DFT results

## H2O adsorbed on α-quartz SiO2(10-10) with 7.6 vicinal silanols per nm², coverage 0.76 per nm², intact
RPA+rSE@PBEsol//r2SCAN+rVV10 results
remark: the same calculation in CCSD(T)-corrected RPA+rSE missed its lab check
ΔE_ads (negative means binding): -0.59 eV

## Si(OEt)4 adsorbed on Si(100)-(2×1), with one F on each dimer atom, coverage 0.85 per nm², intact
rev-vdW-DF2//r2SCAN+rVV10 results
remark: not checked against measurements; at best metastable, as a reacted form is lower in r2SCAN+rVV10
ΔE_ads (negative means binding): -0.43 eV

## O2 adsorbed on the Ru(0001)(2×2)-O surface with O in hcp hollows at 1/4 ML, coverage 0.99 per nm², intact
rev-vdW-DF2 results
remark: not checked against measurements; at best metastable, as a reacted form is lower in r2SCAN+rVV10
ΔE_ads (negative means binding): -2.12 eV

## RuCpEt(CO)2 adsorbed on hydroxylated α-Al2O3(0001), with 15.3 bridging OH per nm², coverage 0.73 per nm², intact
rev-vdW-DF2//r2SCAN+rVV10 results
remark: not checked against measurements
ΔE_ads (negative means binding): -0.71 eV

## Hf(OtBu)4 adsorbed on amorphous HfO2 with 6.7 OH per nm², coverage 0.42 per nm², intact
r2SCAN+rVV10 results
remark: not checked against measurements; one small patch, and a learned potential made the glass
ΔE_ads (negative means binding): -2.50 eV

## Mo(110) with adsorbed MoOBr
rev-vdW-DF2 results
remark: this method missed its lab check
binding energy to the surface (negative if bound): -6.12 eV
ΔE_form (ref. Mo(s), HBr(g), H2O(g), H2(g)): -2.73 eV

## 3-hexyne adsorbed on bare Cu(111), coverage 0.67 per nm², intact
vdW-DF2 results
remark: the same calculation in r2SCAN+rVV10 missed its lab check
ΔE_ads (negative means binding): -0.27 eV

## W(NtBu)2(NMe2)2 adsorbed on β-Si3N4(0001) with 6.0 OH and 6.0 NH per nm², coverage 0.67 per nm², intact
HSE06-D3//r2SCAN+rVV10 results
remark: not checked against measurements; the surface is metastable, as it has a lower form
ΔE_ads (negative means binding): -1.09 eV